Compound & Space group & Functional & Result \\
\hline
Li3TiV2O6 & P-1 & r2SCAN+U shifted to the HSE06 gap & calculated absorption onset energy minus bandgap 0.10 eV; direct absorption edge (α = 10 μm⁻¹) 1.78 eV; maximum theoretical PV efficiency for a 0.5-micrometer-thick absorber (direct absorption only) 27.1 % \\
LiScTeSe & P3m1 & r2SCAN+rVV10 shifted to the HSE06 gap & calculated absorption onset energy minus bandgap 0.55 eV; direct absorption edge (α = 10 μm⁻¹) 2.46 eV; direct contribution to the absorption coefficient at 589 nm 0.00 per μm; maximum theoretical PV efficiency for a 0.5-micrometer-thick absorber (direct absorption only) 10.9 % \\
LiPaI6 & C2 & r2SCAN+rVV10 shifted to the HSE06 gap & calculated absorption onset energy minus bandgap 0.26 eV; direct absorption edge (α = 10 μm⁻¹) 2.84 eV; direct contribution to the absorption coefficient at 589 nm 0.00 per μm; maximum theoretical PV efficiency for a 0.5-micrometer-thick absorber (direct absorption only) 8.5 % \\
V3O5F & P2/m, no. 10 & r2SCAN+U shifted to the HSE06 gap & calculated absorption onset energy minus bandgap 0.25 eV; direct absorption edge (α = 10 μm⁻¹) 1.65 eV; direct contribution to the absorption coefficient at 589 nm 39 per μm; maximum theoretical PV efficiency for a 0.5-micrometer-thick absorber (direct absorption only) 24.6 % \\